First-principles data

r²SCAN run on α-cristobalite SiO2(101) slab bearing 4.9 fluorine atoms per square nanometer, recoil ejection of Si from the surface, Si bonded to 4 O atoms of the slab and 2.44 Å lower than the highest atom, initial velocity along the outward normal, 1.63 nm² supercell, T = 0 K finished: average Si-O bond length to the surface before the kick = 1.61 Å, atoms-in-molecules (AIM) charge on the kicked Si before the impulse = 3.24 e, mean Bader charge ⟨q_O⟩ of its bonding partners before the recoil = -1.61 e
r2SCAN on HSE06 geometries run on sapphire (Al2O3), Ca-F pair (CaAl–FO), charge +2, spin 1, about C1 symmetry, nucleus: O with 4 Al at 1.88 to 2.13 Å and 1 O at 2.14 Å, 7.11 Å from the atom with the most spin (remark: in a test radical the isotropic part was over 25% off the all-electron value) finished: isotropic hyperfine interaction with the oxygen-17 nucleus = -37.5 MHz, ¹⁷O dipolar hyperfine coupling T (A∥ = a_iso + 2T) = -35.8 MHz
HSE run on interstitial H near the interface of amorphous HfO2 on amorphous In2O3, 0.9 Å into the amorphous In2O3 from interface 1, bonded to 1 O at charge +1, bonded to 1 In at charge -1 (remark: one site in one model; one charge is only metastable; its depth differs with its charge; this method missed its lab check; includes rebonding) finished: configuration-coordinate difference ΔQ between the +1 and -1 charge states = 17.3 amu^½ Å
r²SCAN run on In-Zn-O in the amorphous phase (In:Zn at. ratio 1:3), O atom (neighbours Zn at 1.95 Å (which has 4 O), Zn at 2.14 Å (5 O), In at 2.24 Å (5 O), In at 2.27 Å (6 O)), quenched sample no. 6, free of defects (remark: not checked against measurements; a learned potential made the glass) finished: O 1s binding energy shift in the initial-state approximation, relative to the O mean in the pristine film = 0.15 eV